First-principles data

Calculations on C4H6N2O2Ge (space group #59) with HSE06+D3 yield a calculated minimum vertical band gap of 6.647 eV.

Calculations on Ag4Cd2SiGeS8 (space group #6) with GLLB-SC yield a calculated minimum vertical band gap of 2.091 eV.

With HISS, we obtain for In2Al3AsSb4 (space group R3m) a calculated minimum vertical band gap of 0.887 eV.

With GW (G₀W₀@r²SCAN), we obtain for CdIn2SiO6 (space group R3) (+1.5% uniaxial strain along [0001]) a calculated minimum vertical band gap of 2.791 eV.